r²SCAN+rVV10 run on Hf grown pseudomorphically on the clean TiC(100) surface, 1 ML coverage finished: vacuum level relative to the Fermi level = 4.30 eV, minimum first-layer–substrate C distance = 2.17 angstrom, average Bader charge of the first-layer atoms = 0.37 e, abs(ms) per atom in the topmost layer, Hirshfeld partitioning = 1.12 μB, Ed − EF of the surface layer = 1.83 eV
HSE06 run on an O vacancy with added SH near the interface of amorphous SiO2 on amorphous InGaZnO4 (model 2), 0.5 Å into the amorphous InGaZnO4 from interface 1 (remark: one site in one model; includes a wider rearrangement of the stack; a lower structure may be missing; the passivant doesn't stay bonded at the defect; not checked against measurements) finished: energy released on binding a free SH radical with the Fermi level at the top of the amorphous InGaZnO4 valence band = 1.37 eV, binding energy relative to an isolated SH radical (positive if bound) with the Fermi level at midgap of amorphous InGaZnO4 = 2.69 eV, binding energy with respect to the gas-phase SH radical (positive when bound) for EF at the conduction band edge of amorphous InGaZnO4 = 4.00 eV
harmonic transition-state theory on RPBE//rev-vdW-DF2 run on the reaction Ru(C6H6)(chd)* + O* → Ru(C6H6)* + cyclo[CH(O)CH2CH2CHCHCH]* on Ru(10-15), chd: 1,3-cyclohexadiene (remark: only an estimate, as no saddle converged) finished: log10 k_fwd (s⁻¹ per site, unit coverages) at 200 °C = -5.8, log10 k_fwd (s⁻¹ per site, unit coverages) at 300 °C = -2.4, log10 k_fwd (s⁻¹ per site, unit coverages) at 400 °C = 0.1, common logarithm of the rate constant of the back reaction in s⁻¹ per site, at 300 °C and unit coverages = -9.4
r²SCAN run on Al segregant at the Σ11 (332)[1-10] STGB in fcc Cu, Γ = 1/1.20 atoms/nm² (remark: only its sign was checked against measurements) finished: free-surface minus interface segregation energy per solute atom (Rice-Wang, negative = embrittling), with the most stable site on either fracture surface = -0.05 eV, change in the Griffith work of interfacial separation due to the solute (most stable site on either fracture surface) = -0.01 J m-2